crystal, symmetry, functional, field gradient Vzz (Ti) [×10²¹ V/m²], field gradient Vzz (Pd) [×10²¹ V/m²], field gradient's asymmetry (Pd), quadrupole coupling size (Pd) [MHz], highest NQR line (Pd) [MHz], field gradient Vzz (C) [×10²¹ V/m²]
PdTi2C, P63/mmc, DFT-r2SCAN, -0.01, 11.5, 0.00, 184, 55.3, 0.19